First-principles data

Formula & Case & Theory & Remark & Isotropic ²⁹Si hyperfine coupling a [MHz] & Axial ²⁹Si hyperfine coupling b (A∥ = a + 2b) [MHz] \\
\hline
4H-silicon carbide & chlorine substitutional on carbon paired with a missing silicon atom, 4H polytype, charge +1, spin 1, on the hexagonal site of Si and the quasi-cubic site of C, about Cs symmetry, nucleus: Si with 4 C at 1.82 to 1.91 Å, 4.52 Å from the atom with the most spin & r²SCAN on HSE06 geometries & the isotropic part lacks core polarization & 9.69 & -0.79 \\